DFT results

crystal & space group & method & remark & magnetic moment [μB/atom] \\
\hline
TlSbS$_2$ & #14 & r2SCAN+rVV10 & - & 0.00 \\
ZnAs$_2$ & #20 & DFT-r2SCAN & - & 0.00 \\
PdAu4Be5 & P4/mmm & DFT-r2SCAN & - & 0.00 \\
LiBe$_2$AlGe$_4$S$_8$Cl$_8$ & #1 & DFT-r2SCAN & - & 0.00 \\
Sc$_2$ZrN$_3$ & #194 & DFT-r2SCAN & - & 0.00 \\
CsLa2Ag3Te5 & Cmcm & r2SCAN+rVV10 & - & 0.00 \\
InTa6S8 & P-3 & DFT-r2SCAN & - & 0.00 \\
CaNiCo$_2$O$_6$ & #148 & r2SCAN+rVV10 & - & 0.00 \\
Ca$_4$MgAl$_{10}$C$_{10}$ & #164 & DFT-r2SCAN & - & 0.00 \\
Ca2Ir3In & R-3m & DFT-r2SCAN & the magnetic order is undecided & 0.12 \\
Ti(NO$_3$)$_4$ & #14 & r2SCAN+rVV10 & - & 0.00 \\
Na2SnBrCl3 & Imm2 & DFT-r2SCAN & - & 0.00 \\